Within HSE06 on r²SCAN geometries, a hydroxyl's O at interstitial H (charge +1) in amorphous Ga-Zn oxide (Ga:Zn = 1:1) (remark: such values missed their lab check; a learned potential made the glass; some sites include a lasting rearrangement of the glass) is found to have an absolute value of C_Q(¹⁷O), averaged over 7 sites of 5.80 MHz, a smallest absolute ¹⁷O quadrupole coupling constant C_Q among 7 sites of 4.31 MHz, a maximum magnitude of the ¹⁷O quadrupolar coupling constant C_Q over 7 sites of 7.39 MHz and a standard deviation (1σ) of the magnitude of the ¹⁷O quadrupolar coupling constant C_Q over 7 sites of 1.07 MHz.

The O atom (of those within 4 Å) whose 1s level changes most at an O vacancy holding one H (charge +1) in low-density amorphous InGaZnO4 (4.75 g/cm³) was studied in HSE06 on r²SCAN geometries (remark: such values missed their lab check; a learned potential made the glass; some sites include a lasting rearrangement of the glass), where its mean abs(C_Q) of ¹⁷O bonded to 2 In and 1 Zn (3 sites) equals 5.95 MHz, its size of the quadrupole coupling C_Q of ¹⁷O (mean over the 4 sites where it's bonded to 1 In, 1 Ga and 1 Zn) equals 4.80 MHz and its mean abs(C_Q) of ¹⁷O bonded to 1 In and 3 Zn (3 sites) equals 2.42 MHz.

A hydroxyl's O at interstitial H (charge -1; with two electrons trapped on metals) in amorphous In-Ga-Zn oxide (In:Ga:Zn = 5:1:6) was studied in LAK on r²SCAN geometries (remark: such values missed their lab check; a learned potential made the glass; most sites may ionize in a larger cell; some sites aren't minima in HSE06; most sites include a lasting rearrangement of the glass; most sites are probably less stable than at charge +1), where its absolute value of C_Q(¹⁷O), averaged over 16 sites equals 5.50 MHz, its smallest absolute ¹⁷O quadrupole coupling constant C_Q among 16 sites equals 3.11 MHz, its maximum magnitude of the ¹⁷O quadrupolar coupling constant C_Q over 16 sites equals 7.01 MHz, its standard deviation (1σ) of the magnitude of the ¹⁷O quadrupolar coupling constant C_Q over 16 sites equals 1.15 MHz, its mean abs(C_Q) of ¹⁷O bonded to 2 In and 1 Zn (4 sites) equals 5.51 MHz and its mean abs(C_Q) of ¹⁷O bonded to 1 In and 1 Zn (5 sites) equals 5.68 MHz.

Within HSE06 on r²SCAN geometries, the O atom (of those within 4 Å) whose 1s level changes most at an O vacancy (charge +2) in In-Ga-O in the amorphous phase (In:Ga at. ratio 3:1) (remark: such values missed their lab check; a learned potential made the glass; some sites include a lasting rearrangement of the glass) is found to have an absolute value of C_Q(¹⁷O), averaged over 16 sites of 3.86 MHz, a smallest absolute ¹⁷O quadrupole coupling constant C_Q among 16 sites of 1.97 MHz, a maximum magnitude of the ¹⁷O quadrupolar coupling constant C_Q over 16 sites of 6.25 MHz, a standard deviation (1σ) of the magnitude of the ¹⁷O quadrupolar coupling constant C_Q over 16 sites of 1.44 MHz, a mean abs(C_Q) of ¹⁷O bonded to 2 In and 1 Ga (5 sites) of 5.01 MHz and a mean abs(C_Q) of ¹⁷O bonded to 3 In and 1 Ga (4 sites) of 2.46 MHz.